Calculated properties

DFT-LDA run on Ba2LaSbO6 (No. 148), biaxial ε∥ = -1.5%, (0001) plane finished: conduction-band effective mass = 0.62 m₀
SCAN run on Li3NbS2Se2 (Cmm2) (remark: doubtful) finished: reciprocal of the direction-averaged inverse hole effective mass = 1.908 m₀
DFT (PBEsol) run on Lu5Se4S (I4/mmm), -2% biaxial strain in the (001) plane (remark: doubtful) finished: strain energy = 11.09 meV atom⁻¹
TM run on Ga2CrTeO8 (No. 65), biaxial ε∥ = -1.2%, (001) plane finished: largest on-site spin moment = 1.964 μ_B, strain energy = 3.774 meV atom⁻¹, mean in-plane stress σ∥ (positive = tensile) = -4.631 GPa
PBEsol+D3(BJ) run on SrCaMgPAs (No. 36), biaxial ε∥ = +2.4%, (100) plane (remark: doubtful) finished: conduction-band effective mass = 0.35 m₀
DFT (PBEsol) run on SrHfSb2O8 (No. 164) finished: lowest optical phonon frequency at Γ (imaginary shown as negative) = -103.5 cm-1, photon energy at which the absorption coefficient reaches 10 μm⁻¹ = 3.377 eV, R at 589 nm = 12.63 %, real part of the complex refractive index at 589 nm = 2.103, optical constant k at λ = 589 nm = 0.000, real part of the complex refractive index at 193 nm = 2.120
r2SCAN meta-GGA run on MnCuCoAl (No. 216) finished: elastic-constant Debye temperature TD = 466.7 K
DFT (PBEsol) run on NiAgCu12Ge2 (No. 44), biaxial ε∥ = -1.2%, (001) plane finished: density of states within about 0.4 eV of the Fermi energy = 0.337 states/eV per atom, strain energy = 2.855 meV atom⁻¹, mean in-plane stress σ∥ (positive = tensile) = -2.943 GPa
rev-vdW-DF2 run on SiF4 (C2/c), +2% biaxial strain in the (001) plane finished: calculated bandgap = 7.82 eV
DFT-LDA run on delafossite copper indium oxide finished: lowest optical phonon frequency at Γ (imaginary shown as negative) = 119.6 cm-1
WC run on MnCo7 (Fm-3m) finished: density of states within about 0.2 eV of the Fermi energy = 1.463 states/eV per atom, near-EF spin polarization = -17.93 %, largest on-site spin moment = 1.913 μ_B
HSE06+D3(BJ) run on Zr2Pt3S3Se7 (No. 156) (remark: doubtful: the smearing may have much effect on the result) finished: calculated bandgap = 0.18 eV
r2SCAN+D3(BJ)-ATM run on C6H11AuCl2S3 (No. 19) finished: conduction-band effective mass = 2.34 m₀
r2SCAN+D4 run on C14H12O8S4 (No. 2), 4.5 GPa finished: reciprocal of the direction-averaged inverse hole effective mass = 2.536 m₀
rVV10 run on YAgSe2 (No. 166) finished: calculated bandgap = 1.60 eV
SevenNet-0 (machine-learned potential) run on Sr8Ir4CoPd3 (No. 160) (remark: without LO-TO splitting) finished: highest phonon wavenumber at q = 0 (without LO–TO splitting) = 185 cm-1
r2SCAN meta-GGA run on ordered BaSn0.5Ge0.5O3 (No. 123), fixed Ba2SnPbO6 cell finished: avg. NN distance rNN = 2.209 Å, average nearest-neighbor distance at the 6-coordinate Ge site = 2.049 Å
DFT-LDA run on TiCo4Al5 (No. 123) finished: density of states within about 0.2 eV of the Fermi energy = 0.465 states/eV per atom
r2SCAN meta-GGA run on VRh2 (No. 139) finished: B0 = 250 GPa
DFT-LDA run on Li2HAsS4 (No. 1) finished: calculated direct gap Eg,dir = 1.850 eV
PBEsol+D3(BJ) run on ordered Ga0.2Al0.8As0.4Sb0.6 (No. 119) finished: conduction-band effective mass = 0.18 m₀
DFT (PBEsol) run on ordered Zr0.75Ti0.25O2 (No. 215) (remark: doubtful) finished: reciprocal of the direction-averaged inverse hole effective mass = 2.269 m₀
r2SCAN meta-GGA run on Fe8Pt6CoPd (P-1), at 20 GPa finished: volume = 12.6 Å^3/atom
DFT (PBEsol) run on Co3Cu3Sn2 (No. 47) finished: lattice constant a = 3.764 Å, lattice parameter b = 3.780 Å, unit-cell edge length c = 7.234 Å, density = 9.758 g/cm³, avg. NN distance rNN = 2.607 Å, d_min(Sn–first shell) = 2.606 Å
DD-r2SCANH run on Ge3SeTe2 (No. 156) finished: calculated bandgap = 0.65 eV
SevenNet-0 (machine-learned potential) run on NaRuO3 (P21/m) finished: lowest optical phonon frequency at Γ (imaginary shown as negative) = 65.23 cm-1
HLE17 run on SrIn2SnO6 (R-3) (remark: doubtful) finished: reciprocal of the direction-averaged inverse hole effective mass = 2.819 m₀
PBEsol+DMFT run on Fe3Ir3Co8 (No. 65) finished: largest screened d-shell local moment in the paramagnetic phase = 1.763 μ_B, largest instantaneous d-electron local moment = 2.382 μ_B, quasiparticle mass enhancement = 2.282
HSE06 hybrid DFT run on Mg3Al2S6 (No. 146) finished: calculated bandgap = 4.13 eV
DFT-LDA run on PtPdNiGa (No. 47) finished: total magnetic moment per atom = 0.00 μB per atom
r2SCAN meta-GGA run on Sn3Pb3STe5 (Cm) finished: volume = 33.0 Å^3/atom
SCAN+rVV10 run on Ba2CdH6 (No. 139) finished: volume = 14.6 Å^3/atom